Calculated properties

| Formula | Symmetry | System | Theory | Remark | Result |
|---|---|---|---|---|---|
| TiMo₃Se₈ | Pmm2, no. 25 | arsenic atom occupying a selenium lattice site (site 3 of 4), 1 in 16 | r²SCAN+rVV10 | - | cell length a 3.349 Å; lattice parameter b 12.73 Å; length of lattice vector c 5.837 Å; mean dopant–neighbour distance over the 3 closest atoms 2.521 Å; relative change in volume per atom -0.796 % |
| YWC₂ | Pnma, no. 62 | boron atom occupying a carbon lattice site (next to 2 W), 1 in 16 | DFT-HSE06 | - | ΔE_sub 0.5 eV |
| cubic ZnTe | - | tin atom occupying a zinc lattice site, 1 in 16 | r²SCAN+rVV10 | - | ΔE_sub 2.0 eV |
| B2 CoAl | Pm-3m | Ge substituting for Al, 1 in 16 | DFT-r2SCAN | - | ΔE_sub 1.2 eV |
| (0 1 0)-oriented Ga₂MnWO₈ surface | Cmmm, no. 65 | 10.0 Å film | r²SCAN+rVV10 | - | electron affinity (EA) 6.4 eV |
| Ba₂InGaO₅ | Cm, no. 8 | - | r²SCAN0 | - | computed energy gap 4.6 eV |
| ZrSe2 | Fd-3m | - | DFT-r2SCAN | - | polycrystalline longitudinal elastic wave velocity vl 3.755 km/s; isotropic aggregate VS 2.219 km/s; elastic Debye temperature θD 245.0 K |
| (0 0 1)-oriented Ca₂NH surface | Fd3̄m, no. 227 | 12.5 Å film | TASK | doubtful: the result may have an error that comes from the set-up or the analysis | computed minimum direct band gap 2.429 eV |